Simulation summary

* BiSbO₄ (Cmcm): r2SCAN shifted to the HSE06 gap static refractive index n(0) 2.12, clamped-ion dielectric permittivity ε(∞) 4.51, n at 589 nm 2.18, long-wavelength birefringence 0.072, Δn at 589 nm 0.081, Abbe no. 27
* BaV₄O₉ (barium vanadium oxide) (P2/c): r2SCAN+U T_MFA 115 K, Curie–Weiss θ 50 K, magnon bandwidth 105 meV, fastest spin-wave speed 9.1 km/s
* Ca3AlP3 (Cmce): r²SCAN shear modulus G 30.3 GPa, elastic modulus (E) 77.6 GPa, Poisson ratio (ν) 0.28, mass density 2.44 g/cm³, bulk modulus B 58.4 GPa, universal anisotropy index A^U 0.41
* Y3Sc2Zn3 (Immm): r²SCAN cell volume per atom 23 Å³/atom